1. TaVW (P4/nmm): r2SCAN calculated density 14.62 g cm⁻³, signed distance to the hull of all other phases (positive above) 126 meV/atom, atomization energy per atom 6.89 eV/atom, D(EF) 0.99 per eV per atom
2. Tc₂FeCo (F4̄3m, cubic): r2SCAN calculated density 9.72 g cm⁻³, signed distance to the hull of all other phases (positive above) 227 meV/atom, atomization energy per atom 5.35 eV/atom, D(EF) 0.79 per eV per atom
3. Ba₂Zn₃Ge₅ (P4̄m2, tetragonal): r2SCAN calculated density 6.24 g cm⁻³, signed distance to the hull of all other phases (positive above) 60 meV/atom, atomization energy per atom 3.16 eV/atom, D(EF) 0.23 per eV per atom
4. FeAl8Si7O28 (P1): r2SCAN calculated density 3.24 g cm⁻³, signed distance to the hull of all other phases (positive above) 43 meV/atom, atomization energy per atom 6.31 eV/atom